{"compound": "MoSTe", "system": "sheet", "method": "GGA-PBE", "remark": "doubtful", "conduction band minimum below the vacuum level [eV]": 3.98}
{"compound": "monoclinic SiS2", "space_group": "P21/c, monoclinic", "method": "HSE", "computed minimum direct band gap [eV]": 4.173}
{"compound": "monoclinic W4Se5S3", "space_group": "Cm, monoclinic", "system": "neutral S monovacancy (site 1 of 3), periodic cell with 24 atoms", "method": "LDA", "computed largest energy gap near the Fermi level [eV]": 0.542, "computed ε(lowest unoccupied) − ε(highest occupied) [eV]": 0.542}
{"compound": "In2AuSb3", "space_group": "Imm2", "method": "GGA-PBEsol", "D(E) averaged from about 0.2 eV below to about 0.2 eV above E_F [states/eV per atom]": 0.440}
{"compound": "rhombohedral AgYF4", "space_group": "R-3m, rhombohedral", "system": "neutral Y monovacancy, periodic cell with 24 atoms", "method": "GGA-PBE", "mean outward NN displacement Δr around the defect [Å]": 0.493, "largest displacement magnitude among host-lattice atoms [Å]": 0.992}
{"compound": "zinc-blende GaN", "space_group": "F-43m", "system": "neutral N vacancy, 32-atom cell, Ga-rich", "method": "GGA-PBE", "formation energy [eV]": 2.66}
{"compound": "rhombohedral Pt2STe", "space_group": "R3m, rhombohedral", "system": "isolated sheet, 2L", "method": "PBE+D3(BJ)", "average nearest-neighbor distance [Å]": 2.468, "z_max − z_min of the atomic positions [Å]": 10.29, "mean interlayer distance [Å]": 6.375}
{"compound": "NiAs-type SnCu", "space_group": "P63/mmc", "system": "(10-10) surface, 10.7 Å film", "method": "r²SCAN", "WF [eV]": 4.48}